DFT results

Mg₃WRh₄ in I4/mmm, Rh_W×, supercell of 32 atoms by DFT (r2SCAN) → average outward displacement of the defect's nearest neighbors 0.045 angstrom, largest atomic shift in the host crystal 0.084 angstrom
Hg₄Mg₈Te₇SSe₄ in P3m1 by AM05 → conduction-band effective mass 0.08 mₑ
ScIr2Ga4 in R-3m, neutral Ir-on-Ga antisite (10-fold site), 49-atom cell by DFT (r2SCAN) → average outward displacement of the defect's nearest neighbors -0.025 angstrom, largest atomic shift in the host crystal 0.124 angstrom
Sc₂IrCrO₈ in Cmmm, Cl_O (next to 1 Cr and 2 Sc), 12.5% Cl doping by DFT (LDA) → DOS within ~0.4 eV of E_F 0.488 states/eV per atom, spin polarization near the Fermi level 13.92 %, net magnetic moment of the simulation cell (spin only) 0.846 μ_B, highest spin moment of any atom 1.801 μ_B
Co₅Pd in P4/mmm by MEAM (force field) (remark: without LO-TO splitting) → highest optical phonon frequency at Γ 296 cm-1
RbMo3Se3 in P63/m by DFT (r2SCAN) → formation enthalpy -0.85 eV/atom
MoPt₆Ni₅ in Cmmm, V_Pt× (next to 2 Mo, 6 Ni and 4 Pt), supercell of 36 atoms by DFT (r2SCAN) → DOS within ~0.4 eV of E_F 0.905 states/eV per atom, spin polarization near the Fermi level -39.61 %, net magnetic moment of the simulation cell (spin only) 12.19 μ_B, highest spin moment of any atom 0.918 μ_B
Ba6ZrS8 in Fm-3m, P substituting for S (5-fold site), 1 in 16 by DFT (r2SCAN) → net magnetic moment of the simulation cell (spin only) 1 μ_B, highest spin moment of any atom 0.521 μ_B